DFT results

Within LDA, Cd$_{4}$S$_{2}$SeTe (P3m1) (ε_[0001] = -1%, uniaxial) is found to have a volume of 27 Å³ per atom.
Within TPSS, NbAg$_{2}$ (P6/mmm) is found to have a volume of 17 Å³ per atom.
Zr4C2PSe (P-6m2) was studied in BEEF-vdW, where its volume equals 16 Å³ per atom.
Mn$_{2}$Mo$_{3}$Pt$_{2}$Ni$_{3}$ (P4/mmm) ((110)-plane biaxial strain: +1%) was studied in PBEsol, where its volume equals 13 Å³ per atom.
Within HSE06, Ca3Al3Si2TaO14 (P321) is found to have a volume of 12 Å³ per atom.
Co$_{4}$PdCu (P$\bar{6}$) (ε_[11$\bar{2}$0] = +1.6%, uniaxial) was studied in PBEsol, where its volume equals 11 Å³ per atom.
Within rev-vdW-DF2, ZrV3Se8 (R-3m) is found to have a volume of 22 Å³ per atom.
Ti$_{3}$S$_{5}$Se (R3) was studied in rev-vdW-DF2, where its volume equals 19 Å³ per atom.
MnCo7 (Fm-3m) (+1% biaxial strain in the (110) plane) was studied in PBEsol, where its volume equals 11 Å³ per atom.
Within r2SCAN+rVV10, PdTa$_{2}$Te$_{5}$Se (Cm) is found to have a volume of 27 Å³ per atom.
Within PBEsol, MgMnSe$_{2}$ (P$\bar{4}$m2) ((001)-plane biaxial strain: +2%) is found to have a volume of 25 Å³ per atom.
Ga$_{3}$Al$_{2}$P$_{4}$As (R3m) was studied in r2SCAN, where its volume equals 21 Å³ per atom.